With transition-state theory on ωB97M-V//r2SCAN+rVV10, we obtain for the reaction O-H* + AlCl3 → O-AlCl2* + HCl at a full inhibitor layer of (dimethylamino)trimethylsilane (bound by SiMe3(NMe2) + H* → SiC3H9* + C2H7N; 0.7 per nm²) on methyl-terminated amorphous SiO$_{2}$ with residual OH (2.8 Si-CH$_{3}$ and 1.4 OH per nm²), a model of SiOCH (1.45 nm² slab cell, gas phase at 10 Pa) (remark: not checked against measurements; from a constrained structure, not a true saddle; one patch of a glass that a learned potential made; the slab may have a lower form; with estimated vibrations) a log10 of net reaction events per site per second at 150 °C, disregarding competing reactions of -8.4, a log10 of net reaction events per site per second at 250 °C, disregarding competing reactions of -6.2 and a log10 of net reaction events per site per second at 350 °C, disregarding competing reactions of -5.2.